Simulation summary

Calculations on an In atom (bonded to 5 O and 1 H; to 6 O without the defect; 2.00 Å from the defect) at interstitial H (charge -1; as H on metal; nearest metals In at 1.9 Å, In at 2.0 Å, In at 2.2 Å, Zn at 2.9 Å and In at 3.5 Å) in amorphous In-Ga-Zn-O (In:Ga:Zn = 5:1:6) with LAK on r2SCAN geometries (remark: such values missed their lab check, which had only other elements; a learned potential made the glass; usually not the lowest form at this charge; includes a lasting rearrangement of the glass; the sign means little, as η is near 1) yield a quadrupole coupling constant C_Q of ¹¹⁵In of 202 MHz. Calculations on a C atom (bonded to H and 2 C; one of 2 alike) of intact adsorbed (benzene)(1,3-cyclohexadiene)ruthenium on 0.5 ML O(3-fold hollow)/Mo(110)-(2×1) (θ = 0.89 nm⁻²) with r2SCAN on r2SCAN+rVV10 geometries (remark: partly dissociated, with a bond stretched by over 18%; at best metastable, as a reacted form is lower) yield an atoms-in-molecules (AIM) charge on C in the ground state of 0.04 e, a final-state partial charge on C from Bader analysis, including the charge of the core hole of -1.24 e, a gain in QTAIM electron population of the adsorbate due to the core hole (exaggerates the charge transfer) of 0.78 and a range of initial-state C 1s core-level shifts among like atoms (max − min) of 0.21 eV. Calculations on SiF adsorbed on Ir(111) with rev-vdW-DF2 yield a smallest bond length between Si of the adsorbate and Ir of the surface of 2.33 angstrom and a F-Si bond length of the adsorbed species of 1.59 angstrom. With r2SCAN on r2SCAN+rVV10 geometries, we obtain for an F atom (in CF2; bonded to C; one of 2 alike) of reacted CF2 (inserted into a surface Si-O bond) on dehydrated a-SiO2 surface carrying free OH groups (1.4 per nm²) alongside strained, exposed Si atoms (θ = 0.69 nm⁻²) (remark: one small patch, and a learned potential made the glass; the surface is metastable, as it has a lower form; other products may be lower) an atoms-in-molecules (AIM) charge on F in the ground state of -0.67 e, a final-state partial charge on F from Bader analysis, including the charge of the core hole of 0.06 e and a gain in QTAIM electron population of the adsorbate due to the core hole (exaggerates the charge transfer) of 0.27. Calculations on the ligand transfer F* + AlCl(CH3)2 → Cl* + AlF(CH3)2, which hands Cl to a top Zn atom (originally bonded to 5 F) on ZnF2(110) (1.65 nm² cell) with HSE06-D3(BJ)//r2SCAN+rVV10 (remark: r2SCAN+rVV10 missed its lab check on barriers; a higher saddle may lie on the way; a lower path may exist; the product has a lower form) yield an overall activation barrier including product desorption (maximum energy increase from any state to a subsequent one) of 2.11 eV. Calculations on single Ag atom on freestanding 1T-HfS2 monolayer with one S vacancy in the top S layer with r2SCAN+rVV10 (remark: this method missed its lab check) yield a binding energy at the most stable site, relative to the free atom (positive = bound) of 3.26 eV, a transition-state energy for penetration relative to the free atom of -0.06 eV, an energy at the most stable site relative to bulk Ag of -0.10 eV, an energy relative to bulk Ag at the transition state for passing through of 3.11 eV, an energy change from an adatom on the pristine sheet to the most stable site of -1.81 eV and a saddle-point energy for permeation through the sheet, relative to an adatom on the pristine sheet of 1.40 eV. With rev-vdW-DF2, we obtain for the reaction SiF* → F* + Si* on Ni-terminated δ-Ni2Si(100) (axes b < a < c) (remark: this method missed its lab check) an activation barrier relative to the adsorbed reactant of 1.01 eV. Calculations on gaseous AlCl2(NEtMe) (name: dichloro(ethylmethylamido)aluminium) with ωB97M-V//ωB97X-D3(BJ) yield a ΔE_relax (cation, neutral geometry → cation geometry) of -0.43 eV. With r2SCAN-D4//ωB97X-D3(BJ), we obtain for the gas-phase dissociative ionization e⁻ + PEt2 → PEt + C2H5⁺ + 2 e⁻ (remark: not checked against measurements) a thermodynamic threshold energy at 0 K of 10.88 eV. With GGA-PBEsol, we obtain for a nickel-site vacancy in Al3Ni5 (Cmmm, No. 65) (a < b setting) (remark: the same calculation in r2SCAN missed its lab check on diffusion in compounds) a migration energy along a of 1.40 eV, a total activation enthalpy of diffusion along [100], ΔH_f + ΔH_m, at stoichiometry and 300 °C of 2.41 eV, an E_m (∥ a) from the lowest metastable minimum on the path of 1.23 eV, a migration energy E_m (∥ b) of 1.40 eV, an activation energy for diffusion along b (formation + migration), stoichiometric crystal at 300 °C of 2.41 eV and a diffusion barrier along [010] with the lowest metastable state along the pathway as the energy zero of 1.23 eV. With HSE06-D3(BJ) on r2SCAN+rVV10 geometries, we obtain for a bilayer of WSSe (Se-W-S from the bottom) on WSSe (S-W-Se from the bottom) sliding from AbA BcB to AbA CaC stacking (stacking order: bottom → top, anions: uppercase) (remark: not checked against measurements) a change in the vacuum-to-vacuum electric potential difference, top minus bottom of 66.3 mV and a half the magnitude of the change in 2D out-of-plane polarization on switching of 0.294 pC/m. With optB88-vdW//rev-vdW-DF2, we obtain for the reaction 2/3 Ru3(CO)12(g) + 6 SiH2I2(g) → Ru2Si3(s) + 3 SiI4(g) + 8 CO(g) + 6 H2(g) (remark: this method missed its lab check, putting depositions too far uphill) an electronic contribution to the reaction energy of 3.22 eV, a reaction free energy ΔG(T = 200 °C, p_i = 1 bar for each gas) of -3.41 eV, a reaction free energy ΔG(T = 300 °C, p_i = 1 bar for each gas) of -4.66 eV and a reaction free energy ΔG(T = 400 °C, p_i = 1 bar for each gas) of -5.89 eV. With r2SCAN+rVV10, we obtain for Hf(NMe2)4 adsorbed on β-Si3N4(0001) with 6.0 NH2 and 6.0 NH per nm² (associative (non-dissociative) adsorption at 0.67 nm⁻²) (remark: not checked against measurements) an adsorption energy, negative when adsorption is favourable of -0.92 eV. With r2SCAN+rVV10, we obtain for the removal of one surface atom as Ni(g) on N/NiAl(110) with 8.7 N atoms nm⁻² adsorbed on the originally clean surface (0.92 nm² supercell) (remark: not checked against measurements; a rebuilt layer, which a real surface needn't reach; an upper bound; r2SCAN+rVV10's magnetism here may be an artefact; this coverage is unstable against its neighbours, or a lower structure was missed) a ΔE_rem (minimum over sites found, any ligands supplied by the surface) of 4.72 eV. Calculations on a fluorine dopant on a nitrogen site in wurtzite InN (P63mc, No. 186) (direction-averaged, q = +2, n_def = 1e20 cm⁻³, carrier-phonon scattering not included) with HSE06 (partly with r2SCAN force constants) + T-matrix and Boltzmann transport (remark: the same calculation in r2SCAN missed its lab check on dopants that give free carriers; the defect's scattering is probably a little low) yield a suppression of the phonon thermal conductivity at 300 K of 57 % and a 300 K thermal resistivity rise due to defects of 9.9 m K/kW. With rev-vdW-DF2, we obtain for CH2CH2CHC on Rh(211) a Bader charge on the adsorbate (net) of -0.40 e, a work function change upon adsorption at one adsorbate per 1.07 nm² of -0.46 eV and a highest harmonic wavenumber of the adsorbate of 2988 cm⁻¹. Calculations on the reaction O-H* + Hf(NMe2)4 → O-Hf(NMe2)3* + HNMe2 (Hf(NMe2)4 = tetrakis(dimethylamido)hafnium) at a full inhibitor layer of 3-hexyne (bound by hexyne + H* → C6H11*; 2.5 per nm²), less one molecule per cell, on a-HfO2 slab with 6.7 surface OH per nm² (surface cell area 1.19 nm²) with ωB97M-V//r2SCAN+rVV10 (remark: not checked against measurements; one patch of a glass that a learned potential made) yield an E_TS − E(separated reactants) of -0.93 eV, an activation barrier from the adsorbed state of 0.25 eV, an increase in TS energy caused by the inhibitor, relative to the uninhibited surface, each at its best site of 1.19 eV, a ΔE_rxn (separated reactants → adsorbed products) of -2.12 eV and an E(separated products) − E(separated reactants) of -1.61 eV. Calculations on Si–H bond cleavage in the silicon cluster model SiH2(SiH3)-H by HF2⁻ in aqueous solution (3 additional explicit water molecules, 1 M etchant, associative mechanism) with DLPNO-CCSD(T)/CBS//B3LYP-D4 plus ωB97M-V/SMD solvation (remark: this method missed its lab check) yield a G(reactant complex) − G(separated reactants) at 25 °C of 32.0 kJ mol⁻¹, a free energy of TS1 with respect to the isolated reactants at 25 °C (Si–F formation with 2 H transfers) of 78.9 kJ mol⁻¹, a relative Gibbs energy of the intermediate adduct (25 °C, separated reactants taken as zero) of 71.5 kJ mol⁻¹, a Gibbs energy change from the separated reactants to transition state 2 (Si–H bond scission accompanied by hydrogen transfer) at 25 °C of 81.5 kJ mol⁻¹ and a Gibbs free energy change from the separated reactants to the product complex at 25 °C of -51.4 kJ mol⁻¹. With transition-state theory on r2SCAN+rVV10, we obtain for the reaction [C4H10O3P]H* + RuCp2 → [C4H10O3P]Ru(C5H5)* + CpH (RuCp2 = bis(cyclopentadienyl)ruthenium) at a full inhibitor layer of butylphosphonic acid (bound by BuPO3H2 → PC4H10O3* + ½ H2; 5.7 per nm²), less one molecule per cell, on bare Ru(0001) (1.57 nm² cell, gas at 10 Pa) (remark: not checked against measurements; from a constrained structure, not a true saddle; the final products' energy is unknown; the reference layer relaxed to a lower form; with estimated vibrations) a log10 of the net rate per site in s⁻¹ at 150 °C, ignoring competing reactions of -32.8, a log10 of the net rate per site in s⁻¹ at 250 °C, ignoring competing reactions of -26.6 and a log10 of the net rate per site in s⁻¹ at 350 °C, ignoring competing reactions of -22.4. Calculations on the elementary step CCCCC* → CCCC* + C* on IrAl(110) with mixed Al/Ir termination with RPBE//rev-vdW-DF2 (remark: not checked against measurements) yield a reaction energy with each species adsorbed separately of 0.66 eV. Calculations on 3.12 cat.% Gd + 3.12 cat.% Ga co-doped tetragonal Hf0.5Zr0.5O2 (P42/nmc) with compensating O vacancies on 1.56% of O sites (cell and ions relaxed to zero stress, single Hf15Zr15GdGaO63 SQS cell) with DFT-LDA (remark: not checked against measurements) yield a shortest axis of the pseudocubic unit cell of 5.025 angstrom, an intermediate pseudocubic lattice parameter of 5.029 angstrom and a length of the longest pseudocubic cell edge of 5.103 angstrom. With LAK on r2SCAN geometries, we obtain for an O atom (bonded to 3 In and 1 Zn; 3.84 Å from the defect) at an O vacancy (charge 0; the missing O was bonded to 2 In and 1 Ga; nearest metals Ga at 1.2 Å, In at 1.8 Å, In at 2.6 Å, Ga at 3.3 Å and Zn at 3.6 Å) in amorphous InGaZnO4 of low density (5.53 g/cm³) (remark: such values missed their lab check; a learned potential made the glass) a ¹⁷O quadrupole coupling constant (C_Q) of 2.24 MHz. With RPBE//rev-vdW-DF2, we obtain for the surface reaction C2H5(ads) + O(ads) → CH3CH(ads) + OH(ads) on Cu(111) a transition-state energy relative to the separately adsorbed reactants of 1.14 eV. With rev-vdW-DF2//r2SCAN+rVV10, we obtain for GaN(0001) with OH on three of every four top Ga atoms and H2O on the fourth, with adsorbed TiCl4 (associative (non-dissociative) adsorption at 0.95 nm⁻²) (remark: not checked against measurements; partly dissociated, with a bond stretched by over 18%; the slab has an unscreened polarization field; the surface is metastable, as it has a lower form; a bond of the surface opens) an adsorption energy, negative when adsorption is favourable of -1.00 eV.